- ScFe₄Al [F-43m, No. 216]: DFT-r2SCAN real permittivity ε′ at 633 nm -3.4, imaginary part of the relative permittivity at 633 nm 19
- Sr₃CuIrO₆ [C2/c, No. 15]: DFT-r2SCAN electron band mass 15.00 m₀
- Sc₄CoRh₃ [Pmmm, No. 47]: r²SCAN + spin-orbit coupling m_orb(Co) for M ∥ a 0.044 Bohr magnetons, orbital moment μL of Co for spins parallel to the c axis 0.041 Bohr magnetons
- Cs₃ScCl₆ [C2/c, No. 15]: DFT-HSE06 calculated E_gap 5.63 eV